1. ordered Sc0.25In0.75N (No. 221), -3% (001) biaxial strain: MACE-MPA-0+D3(BJ) (machine-learned potential) volume per atom 12.0 A^3/atom
2. W2MoO9 (P-3m1), +1.6% uniaxial strain along [0001], other dimensions held: DFT (PBEsol) (remark: doubtful: the gap is so narrow that the bands may be inverted) conduction-band effective mass 0.22 mₑ